DFT results

* (101) face of alpha-cristobalite SiO2 carrying 4.9 hydroxyls per square nanometre as single silanols, surface O atom (bonded to H and Si, and to Zr of the adsorbate; level with the adsorbate-free surface's top heavy atom) beside the adsorbed product of the step O-ZrCl3* + H2O → O-ZrCl2(OH)* + HCl (earlier: ZrCl4 binds at O-H and loses Cl as HCl), adsorbate coverage of 0.61 per nm²: HSE06 ΔSCF on r2SCAN+rVV10 geometries (remark: its lab check passed, but had no case like this; the product may have lower forms) core-level O 1s binding energy (from the vacuum level of the adsorbate-free surface, calibrated to one measured line) 539.19 eV, core-level O 1s binding-energy shift (relative to the substrate's own line) 1.23 eV